Simulation summary

the study of a defect (r2SCAN, against HSE06's band edges, with one trapped carrier's self-interaction removed) run on Bi2Si2O7 (C2/m), B_Si center finished: dopant E_form (mid-gap Fermi level) = 0.68 eV
the study of a defect (r2SCAN, against HSE06's band edges) run on CuGaSnSeS3 (P1), P on S's site finished: dopant E_form (mid-gap Fermi level) = 1.27 eV
the study of a defect (r2SCAN+rVV10, against HSE06's band edges, with one trapped carrier's self-interaction removed) run on magnesium palladium hafnium bromide (Mg6Pd5HfBr36) (C2), Li_Mg center finished: dopant E_form (mid-gap Fermi level) = 0.87 eV
the study of a defect (r2SCAN+rVV10, against HSE06's band edges) run on scandium tin bromide (Sc2Sn3Br12) (R3c), In_Sn center finished: dopant E_form (mid-gap Fermi level) = 0.28 eV